Pt2SSe3 (Cm, No. 8), two-dimensional structure, 1 layer; LDA (remark: doubtful); IP 6.17 eV
vacancy-ordered double perovskite Cs2SnCl6 (Fm-3m), (111) surface, 6.2 Å film; PBEsol+D3(BJ); IP 6.78 eV
sinoite (disilicon dinitride oxide), (010) surface, 5.5 Å film; PBEsol; IP 6.13 eV
M'-yttrium tantalate (P2/c, No. 13), (010) surface, 10.8 Å film; PBEsol; IP 7.62 eV